DFT results

compound; system; method; remark; reaction energy of the ligand's uptake [eV]
LaCl3(10-10) slab; reaction La(dmae)* + Cl* + Hdmae(g) → La(dmae)2* + HCl(g) (dmae = 2-dimethylaminoethoxide) at a top La atom (originally bonded to 8 Cl), 1.96 nm² cell; HSE06-D3(BJ)//r²SCAN+rVV10; not checked against measurements; 0.04